Simulation summary

formula & case & functional & remark & ⁷¹Ga NMR quadrupolar coupling parameter C_Q [MHz] \\
\hline
non-crystalline InGaZnO$_4$ formed by cooling at 3 kelvin per picosecond & Ga atom (bonded to 5 O; 3.08 Å from the defect) at an O vacancy (charge 0; the missing O was bonded to 3 In and 1 Zn; nearest metals In at 1.4 Å, In at 2.0 Å, In at 2.7 Å, Zn at 2.7 Å and Ga at 3.1 Å) & HSE06 on r2SCAN geometries & such values missed their lab check; a learned potential made the glass; it may ionize in a larger cell & 21.7 \\